First-principles data

formula & system & method & remark & result \\
\hline
isolated neutral Sc–Sr atom pair & lowest-lying state found, unrestricted orbitals & scalar-relativistic r²SCAN & - & 2M_S at R = 1.3 Å 3; 2M_S at R = 1.4 Å 3; 2M_S at R = 1.5 Å 3; 2M_S at R = 1.6 Å 3; 2M_S at R = 1.8 Å 3; 2M_S at R = 2 Å 3 \\
gaseous ReO2F3 & name: trifluorodioxorhenium & PBE0-D3(BJ)//ωB97X-D3(BJ) & not checked against measurements & vertical ionisation energy (VIE) 13.34 eV; adiabatic ionization potential 12.68 eV; vertical electron affinity (VEA) 2.54 eV; adiabatic electron affinity 3.02 eV; vertical detachment energy (VDE) of the anion 3.67 eV \\